First-principles data

Task: estimate the r2SCAN+rVV10 result for SiMe3(OMe) adsorbed on a free monolayer of MoS2 (molecular adsorbate, areal density 0.72 nm⁻²).
Answer: shortest non-bonded adsorbate H to surface S distance 2.89 angstrom